Simulation summary

According to binary-encounter-Bethe (BEB) theory on G0W0 levels//ωB97X-D3(BJ), gaseous (SiCl3)2O (name: hexachlorodisiloxane) (remark: not checked against measurements) has a total electron impact ionisation cross-section at 200 eV of 19.2 Å², a total electron impact ionisation cross-section at 500 eV of 11.1 Å² and a total electron impact ionisation cross-section at 1000 eV of 6.65 Å². According to binary-encounter-Bethe (BEB) theory on G0W0 levels//ωB97X-D3(BJ), gaseous SnCl3(OH) (name: trichloro(hydroxo)tin) (remark: not checked against measurements) has a total electron impact ionisation cross-section at 200 eV of 11.2 Å², a total electron impact ionisation cross-section at 500 eV of 6.49 Å² and a total electron impact ionisation cross-section at 1000 eV of 3.91 Å². According to binary-encounter-Bethe (BEB) theory on G0W0 levels//ωB97X-D3(BJ), gaseous Si(nPr)F3 (name: trifluoro(propyl)silane) (remark: not checked against measurements) has a total electron impact ionisation cross-section at 200 eV of 11.6 Å², a total electron impact ionisation cross-section at 500 eV of 7.20 Å² and a total electron impact ionisation cross-section at 1000 eV of 4.46 Å². According to binary-encounter-Bethe (BEB) theory on G0W0 levels//ωB97X-D3(BJ), gaseous OF (name: oxygen monofluoride) (remark: not checked against measurements) has a total electron impact ionisation cross-section at 200 eV of 2.58 Å², a total electron impact ionisation cross-section at 500 eV of 1.72 Å² and a total electron impact ionisation cross-section at 1000 eV of 1.10 Å².